zinc-blende ZnS, Ag_Zn defect, energetically preferred configuration in each charge state / HSE06 (remark: not checked against measurements) / formation energy change ΔE_form of the defect in charge state 0 for a -1.5% hydrostatic change in cell volume 45 meV / formation energy change ΔE_form of the defect in charge state 0 for a +1.5% hydrostatic change in cell volume -44 meV / formation energy relative to the unstrained crystal at -2% biaxial strain in the (001) plane, most stable orientation, defect charge 0 -13 meV / formation energy relative to the unstrained crystal at +2% biaxial strain in the (001) plane, most stable orientation, defect charge 0 -153 meV / strain-induced shift in formation energy for the lowest-energy defect orientation, uniaxial stress along [110], -1% strain, q = 0 -20 meV / strain-induced shift in formation energy for the lowest-energy defect orientation, uniaxial stress along [110], +1% strain, q = 0 -41 meV
CF2 adsorbed on the bare a-Al2O3 surface (a = amorphous), coverage 0.90 per nm², reacted: split into CF (on Al and O) and F (on Al), 1 C-F bond opened / r²SCAN+rVV10 (remark: not checked against measurements; one small patch, and a learned potential made the glass; other products may be lower) / energy of reactive adsorption from the gas phase, negative for exothermic adsorption -3.58 eV
nitrided SiO2 on the polar faces of 4H-SiC, O atom (bonded to 3 Si at 1.75 to 1.76 Å; 4.2 Å from the defect's centre; 3.1 Å into the amorphous SiO2 from the interface at the Si face (0001) of 4H-SiC) at an O vacancy (charge +1; spin moment 1 μB; 5.4 Å into the amorphous SiO2 from the interface at the C face (000-1) of 4H-SiC) in a stack / PBEsol ΔSCF on HSE06 geometries (remark: atoms' shifts narrowly missed their lab check; one small model of the interface; the carrier is trapped on other atoms nearby) / core-hole relaxation contribution to the O 1s chemical shift vs. the defect-free a-SiO2 interior average -0.57 eV
amorphous In-Ga-O with In:Ga = 1:5, O atom (bonded to 1 In and 2 Ga; 3.88 Å from the defect) at interstitial H (charge +1; as a hydroxyl; nearest metals Ga at 2.4 Å, Ga at 2.5 Å, In at 2.5 Å, Ga at 2.7 Å and Ga at 3.3 Å) / HSE06 on r²SCAN geometries (remark: such values missed their lab check; a learned potential made the glass) / ¹⁷O quadrupole coupling constant (C_Q) 4.48 MHz
fluorinated (-111) facet of m-HfO2 (θ_F = 18.3 nm⁻²), surface F atom (bonded to Hf; 0.5 Å below the adsorbate-free surface's top heavy atom) beside intact adsorbed PH3, coverage 0.76 × 10¹⁴ cm⁻² / r²SCAN ΔSCF on r²SCAN+rVV10 geometries (remark: its lab check passed, but had no case like this; the surface is metastable, as it has a lower form; a bond of the surface opens) / binding energy Eb of the fluorine 1s level with respect to the vacuum level of the surface without adsorbates (calibrated to one measured line) 691.19 eV
In-doped rocksalt Zn0.67Mg0.33O with In on 8.33% of cation sites and charge-compensating cation vacancies on 4.17%, zero external stress, random alloy modelled by one Zn26Mg16In4O48 SQS / HSE06 on r²SCAN+rVV10 geometries (remark: this method missed its lab check) / calculated bandgap (counting any defect levels) 3.27 eV
W at the Cu(111)/TaN(0001) coincidence interface with N-terminated WC-type TaN, 1 solute per 0.66 nm², 4:3 surface unit cell match, twist angle 30°, TaN strain -0.6% and -0.6% / PBEsol (remark: not checked against measurements; an idealized interface, with no sites tried inside the TaN; the two sides sheared, so it depends on the coverage) / min E_seg vs. substitutional solute in bulk Cu (E_seg < 0: segregation favored) -2.31 eV
I-adsorbed Rh(111) (θ = 12.1 I/nm², initially adsorbate-free surface), reaction I(g) → I(surface), simulation cell with a 0.75 nm² cross-section parallel to the surface / rev-vdW-DF2//r²SCAN+rVV10 (remark: r2SCAN+rVV10 missed its lab check; a rebuilt layer, which a real surface needn't reach; r2SCAN+rVV10's magnetism here may be an artefact) / average reaction energy from zero to this coverage -2.21 eV
amorphous In-Ga-Zn oxide (In:Ga:Zn = 3:1:1), O atom (bonded to 3 In at 2.02 to 2.11 Å), defect-free, quenched sample 7 / LAK on r²SCAN geometries (remark: such values missed their lab check; a learned potential made the glass) / ¹⁷O quadrupole coupling constant (C_Q) 4.55 MHz
Zr interstitial in hydrogenated amorphous silicon nitride (a-SiN:H, 20 at.% H), average of the lowest-energy sites of the cells / PBEsol on r²SCAN geometries (remark: not checked against measurements; the glass is a bond-switching model) / transition level (+4/+2) above Ev 0.08 eV
enol-form 1,1,1,5,5,5-hexafluoroacetylacetone on bare GaAs(110), molecular adsorption, coverage 0.74 nm⁻² / HSE06-D3//r²SCAN+rVV10 (remark: the same calculation in r2SCAN+rVV10 missed its lab check) / energy of adsorption, negative when adsorption is favorable -1.03 eV
indium phosphide in No. 216, ordered alloy with B on 1 of 8 In sites, In7BP8 (F-43m), uncharged cell, stretched in the [111] direction with all other strains free to relax / r²SCAN / elastic strain energy per atom under a tensile strain of 1% 0.9 meV per atom / elastic strain energy per atom under a tensile strain of 2.5% 5.4 meV per atom / elastic strain energy per atom under a tensile strain of 3.8% 11.9 meV per atom / elastic strain energy per atom under a tensile strain of 4.4% 16.0 meV per atom / elastic strain energy per atom under a tensile strain of 5% 20.6 meV per atom
wurtzite aluminum nitride in No. 186, N_i defect, charge -1, Cs symmetry, local vibrational mode: the only one, an asymmetric N-N-Al stretch / HSE06 at r²SCAN's lattice / harmonic vibrational frequency 1162 cm⁻¹
(111) facet of MgO, hydroxylated to 13.1 bridging OH per nm², C atom (in C5H7O2, which has no bond to the surface; bonded to 3 H and C; one of 2 alike) of reacted acetylacetone (enol) (split into C5H7O2 (with no bond to the surface) and H (on O)), coverage 1.09 × 10¹⁴ cm⁻² / r²SCAN ΔSCF on r²SCAN+rVV10 geometries (remark: not checked against measurements; other products may be lower) / C 1s BE shift relative to the free Hacac molecule (C bonded to 3 H and C), 2-atom average -2.40 eV / initial-state part of the C 1s shift (relative to C bonded to 3 H and C in gaseous Hacac, a mean over 2 such atoms) -1.54 eV / final-state (screening) part of the C 1s shift (relative to C bonded to 3 H and C in gaseous Hacac, a mean over 2 such atoms) -0.86 eV
the aqueous reaction Si(OH)2(OSiH3)(C(CH3)3) + H3PO4 → Si(OH)2(C(CH3)3)(OP(O)(OH)2) + SiH3(OH), undissociated molecules at 1 mol/L in pure water, no explicit solvent / DLPNO-CCSD(T)/CBS//B3LYP-D4 plus ωB97M-V/SMD solvation (remark: checked against only a few measurements) / ΔrG(25 °C) 8.3 kJ mol⁻¹
(10-10)-oriented ruthenium with 8.7 × 10¹⁴ oxygen atoms/cm² added to its bare surface, recoil ejection of O from the surface, outward normal impulse on an outermost oxygen atom bound to the surface via 3 ruthenium neighbors, 0.92 nm² simulation cell at 0 K / r²SCAN / mean oxygen-ruthenium bond length to the surface before the kick 2.03 Å / net atomic charge from Bader analysis of the O atom about to be kicked -0.78 e / mean partial charge from Bader analysis on the ruthenium attached to it before momentum transfer 0.44 e